Calculated properties

* amorphous Ga-Zn-O with Ga:Zn = 1:2, O atom (neighbours Ga at 1.81 Å (which has 3 O), Zn at 1.99 Å (5 O), Zn at 2.03 Å (3 O), Zn at 2.11 Å (4 O); 2.68 Å from the defect) at an O vacancy holding one H (charge 0; as H on metal; the missing O was bonded to 2 Ga and 1 Zn; nearest metals Zn at 1.6 Å, Ga at 1.8 Å, Zn at 3.0 Å, Ga at 3.0 Å and Zn at 3.4 Å): LAK on r2SCAN geometries (remark: not checked against measurements; a learned potential made the glass; this form is never the stable one in HSE06) isotropic hyperfine interaction constant of the ¹⁷O nucleus -37.6 MHz, smallest-magnitude principal component of the oxygen-17 hyperfine interaction -22.9 MHz, ¹⁷O hyperfine coupling A$_{yy}$ (intermediate-magnitude principal value) -23.3 MHz, ¹⁷O hyperfine principal value (largest in magnitude) -66.4 MHz
* amorphous InGaZnO$_{4}$ with a low mass density of 5.53 g cm⁻³, O atom (neighbours Ga at 1.87 Å (which has 3 O), Ga at 1.89 Å (4 O), In at 2.06 Å (6 O); 2.97 Å from the defect) at an O vacancy (charge +1; the missing O was bonded to 3 In and 1 Ga; nearest metals Ga at 1.8 Å, In at 2.3 Å, In at 2.5 Å, In at 2.7 Å and Ga at 3.3 Å): HSE06 on r2SCAN geometries (remark: not checked against measurements; a learned potential made the glass; this form is never the stable one in HSE06) isotropic hyperfine interaction constant of the ¹⁷O nucleus -32.0 MHz, smallest-magnitude principal component of the oxygen-17 hyperfine interaction -21.9 MHz, ¹⁷O hyperfine coupling A$_{yy}$ (intermediate-magnitude principal value) -22.4 MHz, ¹⁷O hyperfine principal value (largest in magnitude) -51.9 MHz
* amorphous oxide with a metal composition of In:Ga:Zn = 2:1:3, O atom (neighbours Zn at 1.94 Å (which has 3 O), Zn at 2.02 Å (4 O), Zn at 2.16 Å (5 O), In at 2.24 Å (6 O); 2.77 Å from the defect) at interstitial H (charge 0; as H on metal; nearest metals Zn at 1.7 Å, Zn at 1.7 Å, Zn at 2.6 Å, Zn at 2.8 Å and Zn at 3.1 Å): HSE06 on r2SCAN geometries (remark: a learned potential made the glass; this form is never the stable one in HSE06) isotropic hyperfine interaction constant of the ¹⁷O nucleus -8.6 MHz, smallest-magnitude principal component of the oxygen-17 hyperfine interaction 12.0 MHz, ¹⁷O hyperfine coupling A$_{yy}$ (intermediate-magnitude principal value) 12.6 MHz, ¹⁷O hyperfine principal value (largest in magnitude) -50.4 MHz
* amorphous In-Ga oxide (In:Ga = 1:2), O atom (neighbours Ga at 1.87 Å (which has 4 O), Ga at 1.88 Å (3 O), Ga at 2.05 Å (5 O); 3.03 Å from the defect) at an O vacancy (charge +1; the missing O was bonded to 2 Ga; nearest metals Ga at 1.7 Å, Ga at 1.9 Å, Ga at 2.6 Å, In at 3.3 Å and In at 3.6 Å): LAK on r2SCAN geometries (remark: not checked against measurements; a learned potential made the glass; this form is never the stable one in HSE06) isotropic hyperfine interaction constant of the ¹⁷O nucleus -36.3 MHz, smallest-magnitude principal component of the oxygen-17 hyperfine interaction -21.3 MHz, ¹⁷O hyperfine coupling A$_{yy}$ (intermediate-magnitude principal value) -21.8 MHz, ¹⁷O hyperfine principal value (largest in magnitude) -65.9 MHz
* amorphous In-Ga-Zn oxide (In:Ga:Zn = 1:3:2), O atom (neighbours Ga at 1.79 Å (which has 4 O), Zn at 1.88 Å (4 O), Zn at 1.97 Å (4 O); 2.54 Å from the defect) at interstitial H (charge 0; as H on metal; nearest metals Zn at 1.8 Å, Ga at 2.4 Å, Ga at 2.6 Å, Ga at 3.1 Å and Ga at 3.3 Å): LAK on r2SCAN geometries (remark: a learned potential made the glass; this form is never the stable one in HSE06) isotropic hyperfine interaction constant of the ¹⁷O nucleus -31.7 MHz, smallest-magnitude principal component of the oxygen-17 hyperfine interaction -12.6 MHz, ¹⁷O hyperfine coupling A$_{yy}$ (intermediate-magnitude principal value) -12.8 MHz, ¹⁷O hyperfine principal value (largest in magnitude) -69.8 MHz
* amorphous oxide with a metal composition of In:Ga:Zn = 2:3:1, O atom (neighbours Ga at 1.89 Å (which has 4 O), In at 2.22 Å (4 O), In at 2.27 Å (5 O), In at 2.41 Å (5 O); 3.0 Å from the defect) at an O vacancy (charge +1; the missing O was bonded to 3 In; nearest metals In at 2.0 Å, In at 2.1 Å, In at 2.5 Å, Zn at 3.4 Å and Ga at 3.5 Å): LAK on r2SCAN geometries (remark: not checked against measurements; a learned potential made the glass; this form is never the stable one in HSE06) isotropic hyperfine interaction constant of the ¹⁷O nucleus -97.0 MHz, smallest-magnitude principal component of the oxygen-17 hyperfine interaction -84.0 MHz, ¹⁷O hyperfine coupling A$_{yy}$ (intermediate-magnitude principal value) -84.0 MHz, ¹⁷O hyperfine principal value (largest in magnitude) -122 MHz
* amorphous Ga-Zn oxide (Ga:Zn = 5:1), O atom (neighbours Ga at 1.86 Å (which has 4 O), Ga at 1.90 Å (4 O), Ga at 1.97 Å (3 O); 2.76 Å from the defect) at an O vacancy (charge +1; the missing O was bonded to 2 Ga and 1 Zn; nearest metals Ga at 1.8 Å, Zn at 2.0 Å, Ga at 2.7 Å, Ga at 3.2 Å and Ga at 3.7 Å): LAK on r2SCAN geometries (remark: not checked against measurements; a learned potential made the glass; this form is never the stable one in HSE06) isotropic hyperfine interaction constant of the ¹⁷O nucleus -82.0 MHz, smallest-magnitude principal component of the oxygen-17 hyperfine interaction -68.0 MHz, ¹⁷O hyperfine coupling A$_{yy}$ (intermediate-magnitude principal value) -69.0 MHz, ¹⁷O hyperfine principal value (largest in magnitude) -108 MHz
* amorphous oxide with a metal composition of In:Ga:Zn = 1:2:1, O atom (neighbours Zn at 1.99 Å (which has 5 O), In at 2.07 Å (5 O), In at 2.10 Å (6 O); 3.23 Å from the defect) at an O vacancy (charge +1; the missing O was bonded to 1 In and 2 Ga; nearest metals Ga at 1.7 Å, In at 2.0 Å, Ga at 2.4 Å, Zn at 2.7 Å and Ga at 3.6 Å): r²SCAN (remark: not checked against measurements; a learned potential made the glass; this form is never the stable one in HSE06) isotropic hyperfine interaction constant of the ¹⁷O nucleus -26.1 MHz, smallest-magnitude principal component of the oxygen-17 hyperfine interaction -17.3 MHz, ¹⁷O hyperfine coupling A$_{yy}$ (intermediate-magnitude principal value) -17.6 MHz, ¹⁷O hyperfine principal value (largest in magnitude) -43.5 MHz